Simulation summary

When a C atom (in C5H5; bonded to 2 C, and to Si of the surface) of reacted MgCp2 (turned into C10H10ClMg (with Cl from the slab, on Cl and Si)) on chlorine-passivated Si0.5Ge0.5(100)-2×1 surface (one Cl on each dimer atom) (at a coverage of 0.82/nm²) is calculated with r2SCAN+rVV10 (remark: one random arrangement of the alloy; other products may be lower), the shortest bond length C-C is 1.36 Å, the longest bond length C-C is 1.50 Å, the bond length C-Si (to the surface) is 1.84 Å and the height above the adsorbate-free surface's top heavy atom is -0.3 Å.